{"compound": "TaP", "space_group": "#63", "method": "AM05", "N(E) within ~0.2 eV of E_F [states/eV per atom]": 0.435, "⟨v_F⟩ [10⁵ m/s]": 5.116}